Computed values

Crystal	Case	Method	Mean Bader charge on Gd atoms [e]	Mean Bader charge on Hf atoms [e]	Mean Bader charge on O atoms [e]	Mean Bader charge on F atoms [e]
polar orthorhombic (Pca21) HfO2 with Gd on 12.5% of the cation sites and F on 6.25% of the anion sites	stress-free, one quasi-random Hf28Gd4O60F4 cell	r2SCAN+rVV10	2.22	2.73	-1.37	-0.82